Simulation summary

PtO (platinum monoxide) in #84
functional: TASK
density of states within about 0.4 eV of the Fermi energy: 0.280 states/eV per atom

MnB4 in Immm, spins parallel
functional: r2SCAN+rVV10
density of states within about 0.4 eV of the Fermi energy: 0.101 states/eV per atom
spin polarization P close to the Fermi level: -19.28 %
maximum atom-resolved spin moment: 0.669 μ_B

CaCoIn in #62, with the lattice vectors of CaRhIn
functional: r2SCAN meta-GGA
density of states within about 0.4 eV of the Fermi energy: 0.575 states/eV per atom
spin polarization P close to the Fermi level: -18.17 %
Hill-averaged shear modulus GH: 25.30 GPa
Hill Young's modulus EH: 66.11 GPa
maximum atom-resolved spin moment: 1.840 μ_B
Poisson's ratio (Voigt–Reuss–Hill average): 0.307

NbW2Al in #123, ordering with P4/mmm symmetry, 33% of pairs unlike
functional: HSE12s
density of states within about 0.4 eV of the Fermi energy: 0.532 states/eV per atom

Au3CoSn3 in R-3
functional: rev-vdW-DF2
density of states within about 0.4 eV of the Fermi energy: 0.557 states/eV per atom
spin polarization P close to the Fermi level: -29.31 %
maximum atom-resolved spin moment: 1.269 μ_B

Ba2Ru3O8 in C2/m, -3.6% biaxial strain in the (001) plane
functional: DFT-LDA
density of states within about 0.4 eV of the Fermi energy: 0.643 states/eV per atom

Ru4PtNi in #6, atomic ordering with Amm2 symmetry
functional: r2SCAN meta-GGA
density of states within about 0.4 eV of the Fermi energy: 1.112 states/eV per atom

Pu2InGe in #123
functional: BEEF-vdW
remark: not the ground state
density of states within about 0.4 eV of the Fermi energy: 2.493 states/eV per atom
maximum atom-resolved spin moment: 5.543 μ_B

Ti3VO8 in C222, -0.75% biaxial strain in the (100) plane
functional: DFT (PBEsol)
density of states within about 0.4 eV of the Fermi energy: 0.323 states/eV per atom
spin polarization P close to the Fermi level: 79.53 %
maximum atom-resolved spin moment: 0.833 μ_B
strain energy per atom: 0.959 meV per atom
mean in-plane stress σ∥ (positive = tensile): -1.567 GPa

Al3In3P2N3Sb in #25
functional: r2SCAN meta-GGA
density of states within about 0.4 eV of the Fermi energy: 0.222 states/eV per atom

TaMo3Se6Te2 in #8, -2% [100] uniaxial strain
functional: rev-vdW-DF2
density of states within about 0.4 eV of the Fermi energy: 0.357 states/eV per atom

Sb2O5 (antimony(V) oxide) in #65
functional: WC
density of states within about 0.4 eV of the Fermi energy: 0.187 states/eV per atom

Sn4Zn2S3Se3 in #12, P = 1.5 GPa
functional: DFT (PBEsol)
density of states within about 0.4 eV of the Fermi energy: 0.172 states/eV per atom

Co2Pt5Ir3Si5 in #160, with the lattice vectors of Co2Pt5Ni3Si5
functional: DFT (PBEsol)
density of states within about 0.4 eV of the Fermi energy: 0.759 states/eV per atom

SrCa2Cr3Ni3P6 in F222
functional: mTASK
density of states within about 0.4 eV of the Fermi energy: 0.535 states/eV per atom

La4PdPt3Si4 in #5, biaxial ε∥ = +1%, (001) plane
functional: DFT (PBEsol)
density of states within about 0.4 eV of the Fermi energy: 0.676 states/eV per atom
strain energy per atom: 2.191 meV per atom
mean in-plane stress σ∥ (positive = tensile): 1.664 GPa

Ru12Al2Ga in I4/m
functional: r2SCAN meta-GGA
density of states within about 0.4 eV of the Fermi energy: 1.133 states/eV per atom

TiMnIrRu in #215
functional: r2SCAN meta-GGA
density of states within about 0.4 eV of the Fermi energy: 0.590 states/eV per atom
spin polarization P close to the Fermi level: 70.57 %
maximum atom-resolved spin moment: 3.943 μ_B
ΔE relative to the F-43m configuration: -0.360 meV per atom

Ga (gallium) in #166, biaxial ε∥ = -2.25%, (0001) plane
functional: BEEF-vdW
density of states within about 0.4 eV of the Fermi energy: 0.311 states/eV per atom
mean in-plane stress σ∥ (positive = tensile): -1.978 GPa

VSnS3Se in #46, +2% (001) biaxial strain, out-of-plane dimension fixed
functional: HSE06 hybrid DFT
remark: doubtful: the cells may be in different spin or electronic states, so their differences needn't come from the stated change
density of states within about 0.4 eV of the Fermi energy: 0.224 states/eV per atom
spin polarization P close to the Fermi level: 43.38 %
maximum atom-resolved spin moment: 1.291 μ_B

Sn5Se6 in #166, biaxial ε∥ = +1%, (0001) plane
functional: DFT-LDA
density of states within about 0.4 eV of the Fermi energy: 0.458 states/eV per atom

TaAu3 in Pmmn
functional: OFR2
density of states within about 0.4 eV of the Fermi energy: 0.387 states/eV per atom

PdAg3Au3In5 in #156
functional: SG4
density of states within about 0.4 eV of the Fermi energy: 0.394 states/eV per atom

RuCu11 in #12
functional: r2SCAN+rVV10
density of states within about 0.4 eV of the Fermi energy: 0.443 states/eV per atom